DFT results

Formula & Case & Method & Remark & Result \\
\hline
2H-stacked MoS2 (P63/mmc) in which vanadium substitutes for 2% of the molybdenum atoms (impurity density 3.7×10²⁰ cm⁻³) & ordered uncharged dopants in a bulk layered crystal, r2SCAN+rVV10-optimized lattice of the undoped material, spin-orbit effects ignored & TASK on r2SCAN+rVV10 geometries & the same calculation in HSE06 missed its lab check & hole Drude effective mass 0.770 mₑ; ħω_p 0.813 eV \\
the gas-phase dissociative ionization e⁻ + GeCl2(PH3) → GeCl2 + PH3⁺ + 2 e⁻ & - & CCSD(T)//ωB97X-D3(BJ) & not checked against measurements & thermochemical threshold at 0 K 10.16 eV \\
β-Si3N4(0001) bearing 6.0 NH2 groups and 6.0 NH groups per nm² & reaction N-H* + Si(nPr)Cl3 → N-Si(nPr)Cl2* + HCl (first ligand exchange), surface supercell of 1.50 nm² & transition-state theory on rev-vdW-DF2//r2SCAN+rVV10 & r2SCAN+rVV10 missed its lab check on barriers & log k (base 10, s⁻¹) referenced to the adsorbed state, T = 300 °C 7.2; log k (base 10, s⁻¹) referenced to the adsorbed state, T = 400 °C 7.9 \\
clean (110) facet of Mo & reaction Mo(NMe2)4 → C8H23MoN4* + H* (by C-H scission; Mo(NMe2)4 = tetrakis(dimethylamido)molybdenum) at a full inhibitor layer of (dimethylamino)trimethylsilane (bound by SiMe3(NMe2) → SiC5H14N* + ½ H2; 2.0 per nm²), supercell area of 1.54 nm² & optB88-vdW//r2SCAN+rVV10 & not checked against measurements & ETS − E(separated reactants) 0.63 eV; Ea from the adsorbed state 1.44 eV; shift of the transition-state energy by the inhibitor, inhibited less uninhibited surface, each at its best site 4.05 eV; ΔE_rxn (separated reactants → adsorbed products) 0.25 eV \\